Simulation summary

We ran HSE12s on a bismuth-for-tin substitution (4-fold site) in SrPdAuSn2 (No. 67) (1 in 12) and found that its electronic DOS in a window of about ±0.4 eV centered on the Fermi energy is 0.369 states/eV per atom.
We ran HSEsol on WMoRu5Co (No. 38) and found that its electronic DOS in a window of about ±0.4 eV centered on the Fermi energy is 0.607 states/eV per atom.
When Sr2Mg2GaSn (No. 11) is calculated with PBEsol, the electronic DOS in a window of about ±0.4 eV centered on the Fermi energy is 0.453 states/eV per atom.
When Ca2RhIr3Sn4 (No. 115) is calculated with HISS, the electronic DOS in a window of about ±0.4 eV centered on the Fermi energy is 0.366 states/eV per atom.
We ran rVV10 on a gallium-for-tin substitution (site 1 of 2) in ZrSnS4 (No. 1) (1 in 4) and found that its electronic DOS in a window of about ±0.4 eV centered on the Fermi energy is 0.390 states/eV per atom.
We ran rVV10 on an arsenic-for-tellurium substitution (next to 1 Sn, 1 Ti and 1 Zr) in Zr2TiSnTe8 (No. 10) (1 in 16) and found that its electronic DOS in a window of about ±0.4 eV centered on the Fermi energy is 0.519 states/eV per atom.
When Ta substituting for W in WRh3 (P63/mmc) (1 in 6) is calculated with SOGGA, the electronic DOS in a window of about ±0.4 eV centered on the Fermi energy is 0.675 states/eV per atom.
When Ba2La2Si3Ge (No. 8) is calculated with PBEsol, the electronic DOS in a window of about ±0.4 eV centered on the Fermi energy is 0.669 states/eV per atom and the E_mix (ref. BaLaSi2 and BaLaGe2, both Cmcm) is 3.649 meV per atom.
When a neutral iridium vacancy defect (4-fold site) in Sr2Ir3AgGe4 (No. 21) (30-atom cell) is calculated with r²SCAN+SOC, the electronic DOS in a window of about ±0.4 eV centered on the Fermi energy is 0.540 states/eV per atom.
When a neutral O interstitial in Ga7Al3 (P-1) (30-atom cell) is calculated with PBEsol (remark: doubtful), the electronic DOS in a window of about ±0.4 eV centered on the Fermi energy is 0.344 states/eV per atom.
We ran MS-PBEl on a tin-for-gallium substitution in NbRhCoGa (No. 119) (20% Sn) and found that its electronic DOS in a window of about ±0.4 eV centered on the Fermi energy is 0.608 states/eV per atom.
When a neutral Ge interstitial in Ge3Si (R-3) (64-atom cell) is calculated with HSE06 (remark: doubtful: the cell, or its vacuum, may be too small for this result), the electronic DOS in a window of about ±0.4 eV centered on the Fermi energy is 0.195 states/eV per atom.
When V9Zn2Si16 (P1) (far pair) is calculated with r2SCAN, the electronic DOS in a window of about ±0.4 eV centered on the Fermi energy is 0.427 states/eV per atom.
We ran PBEsol on CaFeIrP2 (No. 119) and found that its electronic DOS in a window of about ±0.4 eV centered on the Fermi energy is 0.441 states/eV per atom.
We ran HSE06+D3(BJ) on a neutral tantalum-on-zirconium antisite in Hf2Zr2TaSe10 (No. 164) (45-atom cell) and found that its electronic DOS in a window of about ±0.4 eV centered on the Fermi energy is 0.236 states/eV per atom.
When a niobium-for-tungsten substitution in TaWGeSi3 (No. 99) (1 in 4) is calculated with rMS-RPBEl, the electronic DOS in a window of about ±0.4 eV centered on the Fermi energy is 0.250 states/eV per atom.
When Sn substituting for Ta in 2H-TaSe2 (P63/mmc) (1 in 8) is calculated with SG4 (remark: doubtful: the cell's symmetry or starting geometry may have kept it from a lower structure), the electronic DOS in a window of about ±0.4 eV centered on the Fermi energy is 0.621 states/eV per atom.
We ran r2SCAN on a silver-for-aluminum substitution (site 1 of 2) in D022 vanadium trialuminide (1 in 27) and found that its electronic DOS in a window of about ±0.4 eV centered on the Fermi energy is 0.367 states/eV per atom.
We ran r2SCAN on a neutral chromium-on-aluminum antisite in ZrCr2Al4 (No. 139) (28-atom cell) and found that its electronic DOS in a window of about ±0.4 eV centered on the Fermi energy is 0.638 states/eV per atom.
We ran HSE06 on a silver-for-titanium substitution in r-TiAl2 (1 in 8) and found that its electronic DOS in a window of about ±0.4 eV centered on the Fermi energy is 0.321 states/eV per atom.
When an aluminum-for-nickel substitution (site 1 of 3) in CoNi7 (No. 187) (1 in 21) is calculated with v2-sregTM, the electronic DOS in a window of about ±0.4 eV centered on the Fermi energy is 1.300 states/eV per atom, the degree of spin polarisation around E_F is -70.05 %, the net spin magnetic moment per cell is 17.14 μ_B and the maximum spin magnetic moment on a single atom is 1.850 μ_B.
When Ba5Ga2Bi5 (No. 12) is calculated with PBEsol, the electronic DOS in a window of about ±0.4 eV centered on the Fermi energy is 0.419 states/eV per atom, the Hill shear modulus is 15.88 GPa, the E_VRH is 40.76 GPa, the Poisson's ratio (Hill) is 0.283, the polycrystalline longitudinal sound velocity is 2.706 km/s and the aggregate shear-wave velocity V_S is 1.488 km/s.
We ran AM05 on a cobalt-for-palladium substitution in B19 TiPd (25% Co) and found that its electronic DOS in a window of about ±0.4 eV centered on the Fermi energy is 1.147 states/eV per atom.
We ran LDA on a ruthenium-for-vanadium substitution in L10 VRh (1 in 16) and found that its electronic DOS in a window of about ±0.4 eV centered on the Fermi energy is 1.065 states/eV per atom, its net spin magnetic moment per cell is 0.002 μ_B and its maximum spin magnetic moment on a single atom is 0.000 μ_B.
When Fe11Si5 (No. 221) is calculated with PBEsol, the electronic DOS in a window of about ±0.4 eV centered on the Fermi energy is 0.774 states/eV per atom, the degree of spin polarisation around E_F is 39.67 % and the maximum spin magnetic moment on a single atom is 2.562 μ_B.
When a zirconium-for-scandium substitution in CaScB4 (No. 191) (1 in 4) is calculated with LDA, the electronic DOS in a window of about ±0.4 eV centered on the Fermi energy is 0.265 states/eV per atom.
We ran PBEsol on a neutral silicon vacancy defect in Fe3Co4Si (No. 139) (32-atom cell) and found that its electronic DOS in a window of about ±0.4 eV centered on the Fermi energy is 0.711 states/eV per atom, its degree of spin polarisation around E_F is -45.64 %, its net spin magnetic moment per cell is 55.19 μ_B and its maximum spin magnetic moment on a single atom is 2.749 μ_B.
When a gold-for-silver substitution in Sr2YAg2 (No. 127) (1 in 12) is calculated with HISS, the electronic DOS in a window of about ±0.4 eV centered on the Fermi energy is 0.660 states/eV per atom.
We ran rev-vdW-DF2 on Sb substituting for Te (site 2 of 2) in ZrTe2 (P63mc) (1 in 16) (remark: doubtful: the average over energy may be far from the value at the Fermi level itself, and can even change the other way) and found that its electronic DOS in a window of about ±0.4 eV centered on the Fermi energy is 0.367 states/eV per atom.
We ran PBEsol on a neutral Y-on-Mg antisite (next to 4 Mg and 4 Y) in Mg2YAu (F-43m) (32-atom cell) and found that its electronic DOS in a window of about ±0.4 eV centered on the Fermi energy is 0.436 states/eV per atom.
We ran LDA on HfSn2S2Te2Se2 (No. 8) and found that its electronic DOS in a window of about ±0.4 eV centered on the Fermi energy is 0.340 states/eV per atom.
When a neutral gallium-on-zinc antisite (4-fold site) in Ba2PdZn3Ga4 (No. 115) (30-atom cell) is calculated with r2SCAN, the electronic DOS in a window of about ±0.4 eV centered on the Fermi energy is 0.444 states/eV per atom.